Pd₈Zn₂P (space group P4/mmm)
functional: r²SCAN
electrons per atom (filled shells, Pd 4d): 9.4
band centre from the Fermi level (filled shells, Pd 4d): -2.70 eV
electrons per atom (filled shells, Zn 3d): 10
band centre from the Fermi level (filled shells, Zn 3d): -6.88 eV
electrons per atom (filled shells, P 3p): 3.4
band centre from the Fermi level (filled shells, P 3p): -5.30 eV

Ca2MnV2O8·2H2O (space group P-1)
functional: r2SCAN+U
electrons per atom (filled shells, H 1s): 0.4
band centre from the valence band top (filled shells, H 1s): -8.50 eV

Tl₃UTe₄ (space group P2/c)
functional: r2SCAN+rVV10
electrons per atom (filled shells, Tl 6s): 1.9
band centre from the valence band top (filled shells, Tl 6s): -4.67 eV
electrons per atom (filled shells, Tl 6p): 1.1
electrons per atom (filled shells, U 6d): 2.7
electrons per atom (filled shells, U 5f): 2.9
band centre from the valence band top (filled shells, U 5f): -0.98 eV

ordered Cs₀.₅Rb₀.₅SrAs (space group P4mm)
functional: r2SCAN+rVV10
electrons per atom (filled shells, Cs 5p): 6.0
band centre from the valence band top (filled shells, Cs 5p): -9.43 eV
electrons per atom (filled shells, Rb 4p): 6.0
band centre from the valence band top (filled shells, Rb 4p): -12.18 eV
electrons per atom (filled shells, As 4s): 1.8
band centre from the valence band top (filled shells, As 4s): -8.70 eV

In2AlF5 (space group P4/mmm)
functional: r²SCAN
electrons per atom (filled shells, In 5s): 1.8
band centre from the valence band top (filled shells, In 5s): -1.33 eV
electrons per atom (filled shells, In 5p): 0.4
band centre from the valence band top (filled shells, In 5p): -3.90 eV
electrons per atom (filled shells, Al 3p): 0.6
band centre from the valence band top (filled shells, Al 3p): -5.58 eV

Sc4PdPt2Au (space group R-3m)
functional: r²SCAN
electrons per atom (filled shells, Sc 3d): 1.8
band centre from the Fermi level (filled shells, Sc 3d): -2.73 eV
electrons per atom (filled shells, Pd 4d): 9.3
band centre from the Fermi level (filled shells, Pd 4d): -3.61 eV
electrons per atom (filled shells, Pt 5d): 9.0
band centre from the Fermi level (filled shells, Pt 5d): -3.75 eV

RbSb₂(C₂O₄)F₅ (space group P2₁2₁2₁)
functional: r²SCAN
electrons per atom (filled shells, C 2p): 1.9
band centre from the valence band top (filled shells, C 2p): -6.85 eV
electrons per atom (filled shells, O 2p): 4.7
band centre from the valence band top (filled shells, O 2p): -3.85 eV
electrons per atom (filled shells, F 2p): 5.6
band centre from the valence band top (filled shells, F 2p): -3.78 eV

GdAu₃Al₇ (space group R3̄c)
functional: r²SCAN
electrons per atom (filled shells, Gd 5d): 2.3
band centre from the Fermi level (filled shells, Gd 5d): -2.55 eV
electrons per atom (filled shells, Gd 4f): 7.0
band centre from the Fermi level (filled shells, Gd 4f): -5.53 eV
electrons per atom (filled shells, Au 5d): 9.5
band centre from the Fermi level (filled shells, Au 5d): -6.12 eV

ZnTi3N2 (space group P63/mmc)
functional: r²SCAN
electrons per atom (filled shells, Zn 3d): 9.9
band centre from the Fermi level (filled shells, Zn 3d): -6.98 eV
electrons per atom (filled shells, Ti 3d): 2.7
band centre from the Fermi level (filled shells, Ti 3d): -2.94 eV
electrons per atom (filled shells, N 2p): 4.2
band centre from the Fermi level (filled shells, N 2p): -5.70 eV

SrPd₂Ge (space group Pnma)
functional: r²SCAN
electrons per atom (filled shells, Pd 4d): 9.4
band centre from the Fermi level (filled shells, Pd 4d): -2.95 eV
electrons per atom (filled shells, Ge 4s): 1.5
band centre from the Fermi level (filled shells, Ge 4s): -8.82 eV
electrons per atom (filled shells, Ge 4p): 3.2
band centre from the Fermi level (filled shells, Ge 4p): -2.89 eV

PtAsP (space group P2₁3)
functional: r²SCAN
electrons per atom (filled shells, P 3p): 3.5
band centre from the valence band top (filled shells, P 3p): -4.07 eV

SrBiMn2O6 (space group Cm)
functional: r2SCAN+U
electrons per atom (filled shells, O 2p): 5.1
band centre from the Fermi level (filled shells, O 2p): -3.46 eV